## precursor complex for the gas-phase ReCl₅ + SiF₂ → Re(SiClF₂)Cl₄ insertion, S = 1
PW6B95-D3(BJ)//ωB97X-D3(BJ) results
remark: not checked against measurements; strong spin-orbit coupling is left out
enthalpy at 298 K with respect to the infinitely separated reactants: -23.1 kJ mol⁻¹

## non-crystalline InGaZnO₄, O atom (of those within 4 Å) whose 1s level changes most at an O vacancy (charge +2)
r²SCAN with a full core hole results
remark: such values missed their lab check; a learned potential made the glass; some sites include a lasting rearrangement of the glass
O K-edge XAS centroid (528–548 eV, 1 eV broadening, calibrated to the measured ZnO peak), averaged over the 7 sites bonded to 1 In and 2 Ga: 538.59 eV
normalized first moment of the O K-edge absorption spectrum over 528–548 eV (1 eV broadening, calibrated to the measured ZnO peak, 8-site average for O bound to 1 In, 1 Ga and 1 Zn): 538.57 eV
normalized first moment of the O K-edge absorption spectrum over 528–548 eV (1 eV broadening, calibrated to the measured ZnO peak, 11-site average for O bound to 1 In, 1 Ga and 2 Zn): 538.40 eV
O K-edge XAS onset shift vs. the same atom without the defect (mean of 71 sites): -0.05 eV
ΔE_onset (O K-edge XAS, same atom with defect minus without, min over 71 sites): -0.93 eV

## m-ZrO₂, Zr-site Ni, defect charge +1, electron spin 1/2, point symmetry ~C1
r²SCAN on HSE06 geometries results
remark: a lower, rearranged state exists
total spin-up minus spin-down population of the Ni atoms: -0.01 electrons
total spin-up minus spin-down population of the O atoms: 1.03 electrons
total spin-up minus spin-down population of the Zr atoms: -0.03 electrons

## fourth transition state in the aqueous cleavage of the Ge-Ge bond of Ge(OH)2F-GeH3 (a cluster model of germanium) by OH⁻, 3 further explicit waters, etchant at 1 mol/L, associative path; at this point: H transfer
ωB97M-V/SMD//B3LYP-D4 results
IAO partial charge of the central Ge: 1.76 e
IAO charge q(Ge) of the leaving atom: -0.15 e

## bare Ta(110), surface Ta atom (bonded to 10 Ta, and to Cl of the adsorbate; level with the adsorbate-free surface's top heavy atom; one of 5 alike) beside the adsorbed product of the step WCl5 → WCl4* + Cl*, coverage 0.81 per nm²
r²SCAN on r²SCAN+rVV10 geometries results
remark: the product may have lower forms
ground-state QTAIM charge of Ta: 0.12 e
Bader charge of Ta with the core hole (hole charge included): -0.57 e
spread of the Ta 4f7/2 initial-state shifts across like atoms (highest minus lowest): 0.10 eV

## cubic Zn₃MgSe₄ (P4̄3m), Mg-site Mo, ordered alloy
DD-RSH-CAM results
remark: less sure for a partly filled d or f shell
(+2/+1) charge transition level above the VBM: 1.19 eV
(+2/+1) charge transition level below the CBM: 2.18 eV
(+1/0) charge transition level above the VBM: 1.90 eV
donor ionization energy (+1/0): 1.47 eV
acceptor ionization energy (0/-1): 2.95 eV
(0/-1) charge transition level below the CBM: 0.42 eV

## pristine Au(111), N atom (in C2H6N; bonded to 2 C, and to 2 Au of the surface) of the adsorbed product of the step SiMe3(NMe2) → SiMe3* + NMe2*, adsorbate coverage of 0.86 per nm²
r²SCAN ΔSCF on r²SCAN+rVV10 geometries results
remark: its lab check passed, but had no case like this; the real surface's full reconstruction is left out; the product may have lower forms
N 1s BE (vs. EF, one-point calibration to experiment): 397.34 eV

## hydroxylated α-Al2O3(1-102), with 4.1 terminal OH and 4.1 bridging OH per nm², band of the O-H stretch of OH bonded to Al (one mode per cell) at the reacting site after the step O-H* + HfCl4 → O-HfCl3* + HCl, 1.2 nm² cell
rev-vdW-DF2 results
remark: the product may have lower forms
mean bond distance of the stretching bonds: 0.968 Å

## OH-terminated α-cristobalite SiO₂(101) with 4.9 single Si-OH groups per nm², band of the O-H stretch of weakly hydrogen-bonded OH bonded to Si (the higher in wavenumber of 2 such; 3 modes per cell) at the reacting site before the step O-H* + MoCl5 → O-MoCl4* + HCl, 1.6 nm² supercell
PBEsol results
remark: not checked against measurements; rough, from few k-points
IIR per cell (in-plane, x + y): 1200 km/mol

## amorphous InGa₃Zn₂O₈ capped with amorphous Al₂O₃, interstitial O (charge -2; 6.5 Å into the amorphous InGa3Zn2O8 from the interface; nearest its centre are O at 0.0 Å, Ga at 1.9 Å and Zn at 2.0 Å) in a stack
PBEsol on HSE06 geometries results
remark: atoms' shifts narrowly missed their lab check; one small model of the interface; includes a wider rearrangement of the stack; atoms move off their sites
initial-state Zn 2p BE with the defect minus that without it, for one atom 3.3 Å from the defect center: -0.38 eV
initial-state Ga 2p BE with the defect minus that without it, for one atom 3.3 Å from the defect center: -0.46 eV
initial-state O 1s core-level shift (CLS) in binding energy due to the defect for a single atom at 3.4 Å from its centre (lower in value of 2 inequivalent sites there): -0.53 eV
defect-induced initial-state O 1s binding-energy shift for one atom 3.4 Å from the defect center (higher-valued of 2 site types at that distance): -0.36 eV

## reaction SiH₃CH₃* → SiH₂CH₃* + H* on Si-terminated CoSi₂(111) precovered with 4.0 (Cp) per nm², 1.49 nm² surface supercell
optB88-vdW//rev-vdW-DF2 results
remark: the same calculation in rev-vdW-DF2 missed its lab check on clean surfaces' barriers; the layer has a lower arrangement that the search missed; the barrier may be too high, as the path starts above the reactants' lowest state; the saddle is mainly another motion than the bond's breaking; the clean surface's cell may differ in width; it binds differently on the clean surface
difference in gas-referenced transition-state energy between the covered and clean surfaces (covered − clean): 0.72 eV

## regular In-O bond near the interface of Al₂O₃ on cation-terminated In₀.₅Ga₀.₅As(001), 0.5 Å into the amorphous Al2O3 from interface 1, the upper cation-terminated (001) face of In0.5Ga0.5As against Al2O3, total charge 0, reaction: In-O + H2O → In-OH + H-O
HSE06 results
remark: one path at one site in one model; the products have a lower arrangement; not checked against measurements
formation energy of the final state from the neutral site and gas-phase H₂O: 0.40 eV